SrGeZnSb2 (Cmc2_1, no. 36); TPSS; DOS near E_F (about ±0.2 eV) 0.092 states/eV per atom
Cr6SnSi (P3, no. 143); DFT (LDA); DOS near E_F (about ±0.4 eV) 0.825 states/eV per atom
CaAs (P-62m); DFT-PBEsol; bulk modulus K 50 GPa
delafossite LaCuO2 (R-3m, no. 166), biaxially strained by +0.8% in the (10-10) plane; PBEsol+D3(BJ)-ATM; strain-induced change in total energy 1.339 meV per atom; ⟨σ_∥⟩ (tension positive) 1.545 GPa